DFT results

r2SCAN gives an O atom (bonded to 4 In; 3.88 Å from the defect) at interstitial H (charge +1; as a hydroxyl; nearest metals Zn at 2.5 Å, In at 2.6 Å, In at 2.6 Å, In at 3.0 Å and Zn at 3.2 Å) in In-Zn-O in the amorphous phase (In:Zn at. ratio 5:1) (remark: such values missed their lab check; a learned potential made the glass) a ¹⁷O NMR quadrupolar coupling parameter C_Q of 3.40 MHz and an asymmetry ηQ of the quadrupole coupling tensor of 0.33.